Computed values

RPBE//r²SCAN+rVV10 run on β-Si3N4(0001) with 6.0 NH2 and 6.0 NH per nm², reaction N-SiH2(NEt2)* + NH2 → N-SiH2(NEtCHMe)* + NH3 (hydrogen abstraction by a radical; following N-H* + SiH2(NEt2)2 → N-SiH2(NEt2)* + HNEt2; the grafted Si is bonded to one NH of the surface), 1.50 nm² cell (remark: not checked against measurements; no other adsorption site was searched) finished: adsorption energy before reaction (negative if bound) = -0.06 eV
HSE06-D3(BJ)//r²SCAN+rVV10 with a CCSD(T) cluster correction run on OH-terminated α-cristobalite SiO₂(101) with 4.9 OH nm⁻² as single silanols, reaction O-AlMe2* + MeOH → O-AlMe(OMe)* + CH4 (co-reactant's ligand exchange; following O-H* + AlMe3 → O-AlMe2* + CH4; the grafted Al is bonded to one O and one OH of the surface), in-plane supercell area of 1.63 nm² (remark: not checked against measurements) finished: adsorption energy before reaction (negative if bound) = -0.94 eV, reaction energy (from the separated reactants to the separated products) = -1.04 eV, reaction energy (from the separated reactants to the adsorbed products, before desorption) = -1.29 eV, desorption energy of the gaseous product = 0.25 eV
HSE06-D3(BJ)//r²SCAN+rVV10 run on (100) silicon with a 2×1 dimer reconstruction and every dimer atom singly Cl-terminated, etch step (*Si)2(*SiCl)CCl + Cl2(g) → (*Si)2CCl2 + *SiCl2 (Cl2 breaking the C-Si dimer bond; C in place of the reacting Si atom), simulation cell of 1.18 nm² (remark: not checked against measurements) finished: adsorption energy before reaction (negative if bound) = -0.19 eV, reaction energy (from the separated reactants to the product) = -1.26 eV